First-principles data

CuSiO3 (Pmma) by DFT (r2SCAN) → bulk elastic modulus 46 GPa
Mg3TeO6 (R-3) by r2SCAN+rVV10 → electron effective mass m* 0.45 m₀
ScAsTe (Pnma) by hybrid DFT (HSE06) → formation energy -1.11 eV/atom
Sr5Ti2N6 (C2/c) by hybrid DFT (HSE06) → theoretical smallest valence-to-conduction band separation at the same k-point 2.59 eV, theoretical band gap in the presence of spin-orbit coupling 2.59 eV
Zn2SnGeP4 (I-4) by hybrid DFT (HSE06) → theoretical electronic band gap 1.88 eV
Cu8Sn (I4/mmm) by DFT (PBEsol) → bulk elastic modulus 150 GPa
ZrTaN (P4/nmm) by r2SCAN+rVV10 → formation energy -1.32 eV/atom
ScHf4N5 (R-3m) by DFT (PBEsol) → bulk elastic modulus 268 GPa
KAlMo2O8 (P-3m1) by r2SCAN+rVV10 → electron effective mass for density of states calculations 14.32 m₀, valence-band DOS effective mass 5.06 m₀, minimum interband spacing to the next-higher band over near-edge electron states 0.00 eV, minimum directional electron effective mass 5.23 m₀, maximum directional electron effective mass 11.2 m₀, splitting between the spin-up and spin-down conduction band minima 0.00 eV
Ag8Zn4In (C2/m), slab: large by DFT (r2SCAN) → r2SCAN-calculated adsorption energy E_ads for H2O -0.28 eV, r2SCAN-calculated adsorption energy E_ads for NH3 -0.55 eV, ΔEad(H2O) − ΔEad(NH3) from DFT with r²SCAN 0.27 eV
AuSbN2(111) surface (I-42d) by DFT (r2SCAN) → specific surface energy 0.09 J m-2
K3BaNb4O12 (Im-3m) by DFT (r2SCAN) → bulk elastic modulus 193 GPa
EuCd (Pm-3m) by DFT (r2SCAN) → G-modulus 21 GPa, Young's modulus (Y) 53 GPa
Mg4Cd12Te15Se (R3m) by HSEsol → theoretical band gap in the presence of spin-orbit coupling 1.58 eV, theoretical density 5.34 g/cc, E_hull (compound itself excluded from the hull) 16 meV/atom
MgHg2CdTe4 (I-42m), (001) surface by r2SCAN+rVV10 → IP 5.63 eV
Bi24Ga7BO48 (Cm) by r2SCANh → volume 15.4 Å^3/atom
YRh3As (I4mm) by DFT (r2SCAN) → theoretical density 9.10 g/cc, E_hull (compound itself excluded from the hull) 38 meV/atom, cohesive energy 5.43 eV/atom, N(EF) 0.46 per eV per atom
KAlTe2 (I4/mcm) by hybrid DFT (HSE06) → theoretical smallest valence-to-conduction band separation at the same k-point 2.57 eV, theoretical band gap in the presence of spin-orbit coupling 2.30 eV
ordered Mg0.5Hg0.5SnS3O12 (R3) by r2SCANh → formation energy -1.54 eV/atom
ZrBeB(10-12) surface (P6_3/mmc) by DFT (r2SCAN) → specific surface energy 2.45 J m-2
NbCuGe (P4/nmm) by DFT (r2SCAN) → formation energy -0.35 eV/atom
YZrNi2 (P2_1/m) by DFT (r2SCAN) → theoretical density 6.78 g/cc, E_hull (compound itself excluded from the hull) 7 meV/atom, cohesive energy 5.19 eV/atom, N(EF) 0.68 per eV per atom
SrLaPt8B2 (P6/mmm) by DFT (r2SCAN) → magnetic moment per atom 0.00 μB/atom
Bi2SiO5 (Cmc21), Zn on Bi's site by r2SCAN, against HSE06's band edges → donor level below the CBM 3.26 eV, acceptor ionisation energy (EA − EV) 0.77 eV, deepest defect level measured from the nearest band edge 0.77 eV